DFT results

Calculations on the etch step HBr(g) → Br (on 1 Al and 2 Ni) + H (on 1 Al and 1 Ni) (HBr breaking its H-Br bond) on NiAl (110) surface, no adsorbates (0.92 nm² cell) with r²SCAN+rVV10 yield a Bader charge on the reacting Ni atom in the transition state of -1.78 e, a Bader charge on the reacting Al atom in the transition state of 1.62 e, a Bader charge on the reacting Br atom in the transition state of -0.31 e and a Bader charge on the reacting H atom in the transition state of 0.10 e.
Calculations on the reaction BuSH → C4H9S* + H* (by C-H scission; BuSH = butanethiol) on clean (010) surface of orthorhombic NiSi (Pnma, b < a and b < c) (1.13 nm² cell) with r²SCAN+rVV10 (remark: the slab has a lower form) yield a Bader charge on the reacting Ni atom in the transition state of -0.20 e, a Bader charge on the reacting C atom in the transition state of -0.13 e and a Bader charge on the reacting H atom in the transition state of -0.04 e.